adsorbed CH3C on Si-terminated tetragonal WSi2(112)
functional: rev-vdW-DF2
q_Bader(ads): -1.61 e
work function shift on adsorption at 1 adsorbate per 1.24 nm²: -0.20 eV
largest harmonic frequency of the adsorbed species: 2975 cm⁻¹

SiH2Cl2 on Si-terminated CoSi2(111) with 16.1 preadsorbed Si atoms per nm², 1.12 nm² cell
functional: rev-vdW-DF2
q_Bader(ads): -0.05 e
change in work function due to adsorption: -0.14 eV
largest harmonic frequency of the adsorbed species: 2210 cm⁻¹

MoO(EtCp) adsorbed on Mo(110)
functional: rev-vdW-DF2
q_Bader(ads): -1.49 e
work function shift on adsorption at 1 adsorbate per 1.12 nm²: -1.03 eV
largest harmonic frequency of the adsorbed species: 3050 cm⁻¹

CH3CH(CH3)NC(CH3)N adsorbed on NiAl(110) exposing both Al and Ni atoms
functional: rev-vdW-DF2
q_Bader(ads): -1.40 e
work function shift on adsorption at 1 adsorbate per 0.94 nm²: -1.10 eV
largest harmonic frequency of the adsorbed species: 3040 cm⁻¹

EtSH adsorbed on Ru(0001), with a quarter layer of O in hcp hollows (2×2), coverage 0.99 per nm², intact
functional: r2SCAN+rVV10
total Bader charge summed over the adsorbate atoms, net of nuclear charge: 0.15 e
adsorbate-induced work function change: -0.95 eV

SiClI2 adsorbed on the ScSi (010) face terminated by scandium and silicon (c axis shortest, b axis longest)
functional: rev-vdW-DF2
remark: the program warned about an electronic state
q_Bader(ads): -1.06 e
work function shift on adsorption at 1 adsorbate per 1.16 nm²: 1.07 eV
largest harmonic frequency of the adsorbed species: 435 cm⁻¹

CH2N(CH2)CHCH* on the Ni-terminated δ-Ni2Si(100) surface (axes b < a < c)
functional: rev-vdW-DF2
q_Bader(ads): -1.27 e
work function shift on adsorption at 1 adsorbate per 1.05 nm²: -0.58 eV
largest harmonic frequency of the adsorbed species: 3048 cm⁻¹

Si2H6 on acac-precovered Ir(111) (3.1 acac/nm²), 1.61 nm² cell, acac: acetylacetonate
functional: rev-vdW-DF2
remark: it may split as it lands; the layer has a lower arrangement that the search missed; the search may have missed a lower arrangement of the layer
q_Bader(ads): 0.01 e
change in work function due to adsorption: 0.12 eV
largest harmonic frequency of the adsorbed species: 2180 cm⁻¹

SiMe3(OEt) adsorbed on bare Cu2O(111), coverage 0.81 per nm², intact
functional: r2SCAN+rVV10
total Bader charge summed over the adsorbate atoms, net of nuclear charge: 0.04 e
vacuum level shift upon adsorption: -1.01 eV

single H atom bound to the Si-terminated tetragonal MoSi2(112) slab already carrying 3.2 Cl adatoms per nm², 1.24 nm² cell
functional: rev-vdW-DF2
q_Bader(ads): -0.60 e
change in work function due to adsorption: 0.07 eV
largest harmonic frequency of the adsorbed species: 2025 cm⁻¹

Me-amd adsorbed on Al-terminated θ-CuAl2(001), Me-amd: N,N'-dimethylacetamidinate
functional: rev-vdW-DF2
q_Bader(ads): -0.95 e
work function shift on adsorption at 1 adsorbate per 1.46 nm²: -0.81 eV
largest harmonic frequency of the adsorbed species: 3066 cm⁻¹

H2 adsorbed on the amorphous InGaZnO4 surface carrying 6.9 OH per square nanometre, coverage 0.86 per nm², intact
functional: r2SCAN+rVV10
remark: one small patch, and a learned potential made the glass; the surface is metastable, as it has a lower form
total Bader charge summed over the adsorbate atoms, net of nuclear charge: 0.00 e
vacuum level shift upon adsorption: 0.01 eV